Q: What does r²SCAN+D3(BJ) give for Sn₂PtS₆ [C2/m] (remark: doubtful)?
A: The hole conductivity effective mass (directional harmonic mean) is 0.844 m0.

Task: estimate the r²SCAN result for SrBiO3 [R3] (remark: doubtful).
Answer: hole conductivity effective mass (directional harmonic mean) 7.008 m0

Task: estimate the r²SCAN+D3(BJ) result for ZrPt₂Se₅Te [Cm].
Answer: hole conductivity effective mass (directional harmonic mean) 0.759 m0

Task: estimate the PBEsol result for Ca₆SeTe₅ [C2/m].
Answer: hole conductivity effective mass (directional harmonic mean) 0.316 m0

Q: What does LDA give for HfZrSSe₃ [Cm]?
A: The hole conductivity effective mass (directional harmonic mean) is 0.248 m0.

Task: estimate the rev-vdW-DF2 result for Pb₂Sn₂Te₃Se [Cm] (remark: doubtful).
Answer: hole conductivity effective mass (directional harmonic mean) 0.222 m0

Q: What does LDA give for a 2D slab of Sn₃ZnO₄ [Amm2] (N = 2 layers)?
A: The hole conductivity effective mass (directional harmonic mean) is 1.133 m0.

Q: What does PBEsol+D3(BJ) give for Cs₂IBr₃F₂ [I4mm] (remark: doubtful)?
A: The hole conductivity effective mass (directional harmonic mean) is 2.015 m0.

Q: What does TPSS give for InAl₂Ga₃PAs₅ [Cm]?
A: The hole conductivity effective mass (directional harmonic mean) is 0.147 m0.

Task: estimate the PBEsol result for LuWN3 [C2/c].
Answer: hole conductivity effective mass (directional harmonic mean) 0.846 m0

Q: What does rMS-RPBEl give for LaBrI₂ [Cmcm]?
A: The hole conductivity effective mass (directional harmonic mean) is 0.720 m0.

Q: What does r²SCAN-L give for Ca₂Pb₄TeSe₃S₂ [Pmm2]?
A: The hole conductivity effective mass (directional harmonic mean) is 0.172 m0 and the median photon energy hν for optical transitions is 3.479 eV.

Task: estimate the vdW-DF3-opt2 result for Ba₂PI [R3̄m] (remark: doubtful).
Answer: hole conductivity effective mass (directional harmonic mean) 1.608 m0

Q: What does TASK give for Fr₄Na₃AgS₄ [C2/m] (remark: doubtful)?
A: The hole conductivity effective mass (directional harmonic mean) is 1.545 m0.

Task: estimate the BEEF-vdW result for SrNiH6 [R-3m].
Answer: hole conductivity effective mass (directional harmonic mean) 0.549 m0

Q: What does r²SCAN give for Cd₄O₂SeS [I4̄]?
A: The hole conductivity effective mass (directional harmonic mean) is 0.208 m0, the arithmetic mean of the Voigt and Reuss shear moduli is 16.00 GPa, the VRH Young's modulus is 44.94 GPa, the ΔH_mix relative to Cd₂OS (I4̄2d) and Cd₂OSe (I4̄2d) is 2.508 meV per atom, the Poisson's ratio (Voigt–Reuss–Hill average) is 0.404 and the v_L (polycrystal) is 4.128 km/s.

Q: What does PBEsol give for SrMgO2 [P3121]?
A: The hole conductivity effective mass (directional harmonic mean) is 3.228 m0, the arithmetic mean of the Voigt and Reuss shear moduli is 38.94 GPa, the VRH Young's modulus is 102.4 GPa, the elastic stiffness coefficient c11 is 154.0 GPa, the elastic stiffness coefficient c12 is 78.91 GPa and the elastic stiffness coefficient c13 is 56.62 GPa.

Q: What does LAK give for Zn₂HfSnO₆ [P2₁/c] (remark: doubtful)?
A: The hole conductivity effective mass (directional harmonic mean) is 1.621 m0.

Q: What does PBEsol give for RhSbO₄ [P2₁/c]?
A: The hole conductivity effective mass (directional harmonic mean) is 2.168 m0, the arithmetic mean of the Voigt and Reuss shear moduli is 98.52 GPa, the VRH Young's modulus is 251.9 GPa, the Poisson's ratio (Voigt–Reuss–Hill average) is 0.278 and the v_L (polycrystal) is 6.681 km/s.

Q: What does r²SCAN+D3(BJ) give for AgCrO₃F [C2/m] (remark: doubtful)?
A: The hole conductivity effective mass (directional harmonic mean) is 2.583 m0.

Q: What does PBEsol give for Ba₂MgBi₂ [Ibam] (remark: doubtful)?
A: The hole conductivity effective mass (directional harmonic mean) is 0.266 m0.

Q: What does r²SCAN+D3(BJ) give for a 2D slab of ordered HfS₀.₂Se₁.₈ [Cm] (1L nanosheet)?
A: The hole conductivity effective mass (directional harmonic mean) is 0.202 m0.

Q: What does r²SCAN give for CdBe2Se3 [Cc]?
A: The hole conductivity effective mass (directional harmonic mean) is 0.458 m0.

Q: What does r²SCAN give for Sr₄LiAg₃Te₄F₄ [I4̄2m] (remark: doubtful)?
A: The hole conductivity effective mass (directional harmonic mean) is 0.553 m0.

Q: What does LDA give for Ca₂ZnO₃ [Cmc2₁] (remark: doubtful)?
A: The hole conductivity effective mass (directional harmonic mean) is 2.075 m0.

Q: What does PBEsol give for Rh4Bi3PS4 [R3]?
A: The hole conductivity effective mass (directional harmonic mean) is 0.381 m0, the median photon energy hν for optical transitions is 2.049 eV and the ΔH_mix relative to RhBiS (P213) and RhPS (P213) is 73.12 meV per atom.

Task: estimate the EV93 result for SnO [Pca2₁].
Answer: hole conductivity effective mass (directional harmonic mean) 0.859 m0

Task: estimate the r²SCAN+rVV10 result for RbKMgH₄ [I4mm] (remark: doubtful).
Answer: hole conductivity effective mass (directional harmonic mean) 1.521 m0

Task: estimate the PBEsol result for ZnSnO₃ [Pnma] (remark: doubtful).
Answer: hole conductivity effective mass (directional harmonic mean) 3.217 m0

Task: estimate the r²SCAN result for BaSr₂Mg₃O₆ [C2].
Answer: hole conductivity effective mass (directional harmonic mean) 2.897 m0, arithmetic mean of the Voigt and Reuss shear moduli 41.42 GPa, VRH Young's modulus 107.7 GPa, ΔH_mix relative to BaMgO₂ (P3121) and SrMgO₂ (P3121) 3.807 meV per atom, Poisson's ratio (Voigt–Reuss–Hill average) 0.300 and v_L (polycrystal) 5.867 km/s

Q: What does r²SCAN+rVV10 give for a sheet of Th2S2SeH2 [R-3m] (2 layers)?
A: The hole conductivity effective mass (directional harmonic mean) is 1.017 m0.

Task: estimate the PBEsol result for LuScTaNbO8 [P2] (remark: doubtful).
Answer: hole conductivity effective mass (directional harmonic mean) 2.480 m0